Zn2CdHgS3Se (Amm2), biaxially strained by +2.25% in the (100) plane
functional: HSE06
lattice constant a: 3.947 Å
lattice constant b: 8.265 Å
lattice constant c: 11.83 Å
density: 5.328 g/cm³
mean distance to the nearest neighbour: 2.451 Å
shortest distance from Hg to its first shell of neighbours: 2.594 Å

LaGaOTe2 (Pca21)
functional: GGA-PBEsol
volume: 24 Å³ per atom

CaCu4Zn2 (I4/mmm)
functional: MACE-MPA-0 (machine-learned potential)
shear modulus (Hill average): 33.48 GPa
Young's modulus (Hill average): 87.89 GPa
elastic constant C11: 124.2 GPa
elastic constant C12: 69.50 GPa
elastic constant C13: 40.52 GPa
elastic constant C33: 153.5 GPa

Sr2MgN6C6O6 (R-3)
functional: GGA-PBEsol
elastic Debye temperature: 500.7 K